Simulation summary

* BaLaAgSe3 in Cmcm: r2SCAN+rVV10 bulk modulus 45 GPa
* tetragonal LiY(SeO4)2 in I-4: PBE0 magnetic moment 0.00 μB per atom
* tetragonal Sc2Si in I4/mcm: r2SCAN bulk modulus 79 GPa
* monoclinic La2Au5Sn3 in C2/c, (001) surface: r2SCAN adsorption energy of COOH by r2SCAN -1.44 eV, adsorption energy of HCOO by r2SCAN -2.91 eV, adsorption energy of COOH less that of HCOO by r2SCAN 1.475 eV
* SbAsSe3 in Pnma, Ti on As's site: the study of a defect in HSE06 (with r2SCAN+rVV10's lattice and size correction) defect's donor level by HSE06, below the conduction-band bottom 0.40 eV, defect's deepest level by HSE06, from the nearer band edge 0.40 eV
* warwickite MgGaO(BO3): r2SCAN mean linear thermal expansion at 300 K in the full quasi-harmonic approximation by r2SCAN 9.2 10⁻⁶/K, share of the positive part of the expansion at 300 K that modes with a negative Grüneisen parameter cancel, by r2SCAN 0.00 %, lowest thermal expansion in any direction at 300 K by r2SCAN 2.9 10⁻⁶/K, highest thermal expansion in any direction at 300 K by r2SCAN 14.0 10⁻⁶/K
* ReB2-type MnB2 in P63/mmc, (10-10) surface: r2SCAN work function 4.13 eV; vs experimental value: MnB2 (P6/mmm): work function 4.14 eV (probably effective work function, thermionic emission)
* CdGaSbTe in Pmn21, (100) surface: r2SCAN+rVV10 surface energy 0.50 J/m²